DFT results

[LDA] Co2NiCu3 (P3m1, No. 156): electronic DOS in a window of about ±0.4 eV centered on the Fermi energy = 0.982 states/eV per atom, highest spin magnetic moment among all atomic sites = 1.536 Bohr magnetons
[LDA] Ti5IrGa2 (I4/mmm, No. 139), substitutional aluminum on the gallium site (Al_Ga), 25% Al: electronic DOS in a window of about ±0.4 eV centered on the Fermi energy = 0.875 states/eV per atom
[HSE06] DyNi4Cd (F-43m), In substituting for Cd, 1 in 4 (remark: not the ground state): electronic DOS in a window of about ±0.4 eV centered on the Fermi energy = 0.681 states/eV per atom, spin polarisation of the electronic states near the Fermi level = -52.90 %, total magnetic moment per cell = 24.93 Bohr magnetons, highest spin magnetic moment among all atomic sites = 4.763 Bohr magnetons
[PBEsol] TbRh3B (Pm-3m, No. 221): electronic DOS in a window of about ±0.4 eV centered on the Fermi energy = 1.786 states/eV per atom, spin polarisation of the electronic states near the Fermi level = -75.05 %, highest spin magnetic moment among all atomic sites = 6.033 Bohr magnetons
[TM] ZrMnFeP2 (I-4m2, No. 119), substitutional titanium on the zirconium site (Ti_Zr), 1 in 5: electronic DOS in a window of about ±0.4 eV centered on the Fermi energy = 0.627 states/eV per atom
[HSEsol] TaNbIn (I4mm), neutral In vacancy, 27-atom cell: electronic DOS in a window of about ±0.4 eV centered on the Fermi energy = 0.589 states/eV per atom
[r²SCAN] LaZnSi (P-6m2, No. 187): electronic DOS in a window of about ±0.4 eV centered on the Fermi energy = 0.600 states/eV per atom
[r²SCAN] TaW3N4 (C2, No. 5): electronic DOS in a window of about ±0.4 eV centered on the Fermi energy = 0.338 states/eV per atom, energy of mixing ΔE_mix (reference states: WN and TaN, both in space group I41md) = -5.645 meV atom⁻¹
[PBEsol] BaAl2Sn2 (I4/mmm, No. 139), neutral aluminum vacancy defect (Vac_Al), 25-atom cell: electronic DOS in a window of about ±0.4 eV centered on the Fermi energy = 0.429 states/eV per atom
[r2SCAN+rVV10] Co2FeSi (Fm-3m, No. 225), substitutional platinum on the cobalt site (Pt_Co), 1 in 16: electronic DOS in a window of about ±0.4 eV centered on the Fermi energy = 0.504 states/eV per atom, spin polarisation of the electronic states near the Fermi level = -45.52 %, total magnetic moment per cell = 48.01 Bohr magnetons, highest spin magnetic moment among all atomic sites = 3.152 Bohr magnetons
[TM] Mg6In2N (Fm-3m, No. 225), neutral indium antisite on the nitrogen site (In_N), 72-atom cell: electronic DOS in a window of about ±0.4 eV centered on the Fermi energy = 0.391 states/eV per atom
[r²SCAN] TiFeCuAl (F-43m, No. 216), neutral copper antisite on the iron site (Cu_Fe), 32-atom cell: electronic DOS in a window of about ±0.4 eV centered on the Fermi energy = 0.721 states/eV per atom
[r2SCAN+D3(BJ)] TaW4MoN6 (P3m1, No. 156), neutral tungsten vacancy defect (Vac_W) (site 3 of 4), 48-atom cell: electronic DOS in a window of about ±0.4 eV centered on the Fermi energy = 0.562 states/eV per atom
[PBEsol] Ti3IrRhIn3 (P-6), neutral Rh-on-In antisite, 24-atom cell: electronic DOS in a window of about ±0.4 eV centered on the Fermi energy = 0.684 states/eV per atom
[r²SCAN] BaNiSnGe2 (I4mm), Ag substituting for Ni, 1 in 5: electronic DOS in a window of about ±0.4 eV centered on the Fermi energy = 0.355 states/eV per atom
[PBEsol] Pd8Ag (C2/m, No. 12): electronic DOS in a window of about ±0.4 eV centered on the Fermi energy = 1.617 states/eV per atom
[SOGGA] YPd2Zn4 (P42/mnm), neutral Zn vacancy, 28-atom cell: electronic DOS in a window of about ±0.4 eV centered on the Fermi energy = 0.408 states/eV per atom
[vdW-DF3-opt1] Ti2Rh (I4/mmm, No. 139): electronic DOS in a window of about ±0.4 eV centered on the Fermi energy = 0.657 states/eV per atom
[HSE03] Ba3Al5 (P63/mmc, No. 194), substitutional indium on the aluminum site (In_Al) (3-fold site), 1 in 20: electronic DOS in a window of about ±0.4 eV centered on the Fermi energy = 0.394 states/eV per atom
[BLYP] CdSnGePAs (P1): electronic DOS in a window of about ±0.4 eV centered on the Fermi energy = 0.106 states/eV per atom
[r²SCAN] MoPt2Cu (Cmmm, No. 65): electronic DOS in a window of about ±0.4 eV centered on the Fermi energy = 0.563 states/eV per atom
[r²SCAN] ZrPd3 (I4/mmm, No. 139): electronic DOS in a window of about ±0.4 eV centered on the Fermi energy = 0.425 states/eV per atom
[GAM] Ta4VC5 (I4/mmm, No. 139), substitutional phosphorus on the carbon site (P_C) (next to 6 Ta), 1 in 25 (remark: doubtful: the cells may differ in a second way, such as a distortion that only some of them made, so their differences needn't come from the stated change): electronic DOS in a window of about ±0.4 eV centered on the Fermi energy = 0.411 states/eV per atom
[r²SCAN] Ca3ZnO (R-3m, No. 166), substitutional indium on the zinc site (In_Zn), 1 in 7: electronic DOS in a window of about ±0.4 eV centered on the Fermi energy = 0.532 states/eV per atom